First-principles data

hexagonal Co$_3$LuB$_2$ (P6/mmm, hexagonal) by DFT (r2SCAN) => formation energy -0.44 eV per atom
rhombohedral Ag$_2$Mg$_7$Ca$_3$ (R-3m, rhombohedral) by DFT (r2SCAN) => formation energy -0.14 eV per atom
monoclinic C$_{10}$H$_{12}$N$_4$O$_5$S$_2$Zn (C2/c, monoclinic) by r2SCAN+rVV10 => formation energy -0.43 eV per atom
monoclinic AsP$_3$ (Pm, monoclinic) by r2SCAN+rVV10 => formation energy 0.04 eV per atom
tetragonal Ni$_4$ErP$_2$ (P4$_2$/mnm, tetragonal) by DFT (r2SCAN) => formation energy -0.88 eV per atom
monoclinic RhBa$_6$S$_2$I$_3$ (C2/m, monoclinic) by r2SCAN+rVV10 => formation energy -1.69 eV per atom
tetragonal Ac$_2$GeMoO$_8$ (I-4, tetragonal) by DFT (r2SCAN) => formation energy -2.87 eV per atom
orthorhombic NpCuSrS$_3$ (Cmcm, orthorhombic) by DFT (r2SCAN) => formation energy -1.82 eV per atom
orthorhombic InMgSc$_3$ (Cmcm, orthorhombic) by DFT (r2SCAN) => formation energy -0.29 eV per atom
tetragonal BiGa$_2$Ca (P4/mmm, tetragonal) by DFT (r2SCAN) => formation energy -0.32 eV per atom
monoclinic UNa$_2$Se$_3$ (C2/m, monoclinic) by r2SCAN+rVV10 => formation energy -1.53 eV per atom
monoclinic Al$_2$Mg$_3$Sr (C2/m, monoclinic) by DFT (r2SCAN) => formation energy -0.11 eV per atom
tetragonal Pd$_2$HfCa (P4/mmm, tetragonal) by DFT (r2SCAN) => formation energy -0.71 eV per atom
monoclinic Pd$_2$NiBa$_8$ (C2/m, monoclinic) by r2SCAN+rVV10 => formation energy -0.16 eV per atom
cubic Cr$_4$Mn$_3$CeO$_{12}$ (Im-3, cubic) by r2SCAN+U => formation energy -2.48 eV per atom
triclinic GaPtF$_6$ (P-1, triclinic) by DFT (r2SCAN) => formation energy -2.07 eV per atom